First-principles data

Task: estimate the r2SCAN on r2SCAN+rVV10 geometries result for a surface Ta atom (bonded to H and 10 Ta; level with the adsorbate-free surface's top heavy atom; one of 2 alike) beside the adsorbed product of the step SiH4 → SiH3* + H* on clean Ta(110) (areal coverage of 0.81 per square nanometer) (remark: the product may have lower forms).
Answer: Bader charge of Ta (ground state) 0.09 e, Bader charge of Ta (with the core hole, counting its charge) -0.62 e and range of the initial-state Ta 4f7/2 shifts over the like atoms (highest less lowest) 0.25 eV